Computed values

| Crystal | Theory | Remark | Result |
|---|---|---|---|
| single Rh adatom at an A-type step on Rh(111) with Mn in every other edge site | transition-state theory on RPBE with PBEsol's prefactor | the same calculation in r2SCAN+rVV10 missed its lab check on barriers; the adatom is metastable, as it's lower once it enters or rearranges the surface; the added element's arrangement is assumed; only a scale, as the barrier is under 3 kT | k_terrace per path for hopping (T = 400 °C) 1.4e+11 s⁻¹ |
| a single Cu adatom at a B step (with a triangular microfacet), with Ti in every second site of its edge, of Cu(111) | transition-state theory on r2SCAN+rVV10 with PBEsol's prefactor | this method missed its lab check on barriers; the slab's magnetism may be an artefact; the added element's arrangement is assumed; only a scale, as the barrier is under 3 kT | k_terrace per path for hopping (T = 25 °C) 2.8e+11 s⁻¹; k_terrace per path for hopping (T = 100 °C) 4.2e+11 s⁻¹; k_terrace per path for hopping (T = 250 °C) 6.6e+11 s⁻¹; k_terrace per path for hopping (T = 400 °C) 8.5e+11 s⁻¹ |